Calculated properties

With DFT (r2SCAN), we obtain for Mn2NaSbS [No. 99] a cohesive energy E_c of 3.23 eV/atom and a total density of states (TDOS) at E_F of 0.078 per eV per atom. With DFT (r2SCAN), we obtain for TiMgH4 [No. 166] a cohesive energy E_c of 3.00 eV/atom.